Calculated properties

When an In atom (bonded to 6 O at 2.03 to 2.35 Å) in amorphous-phase In2O3 (quenched sample no. 4, free of defects) is calculated with r2SCAN meta-GGA (remark: such values missed their lab check, which had only other elements; a learned potential made the glass), the ¹¹⁵In nuclear quadrupole coupling constant (C_Q) is -255 MHz and the electric field gradient asymmetry parameter is 0.68.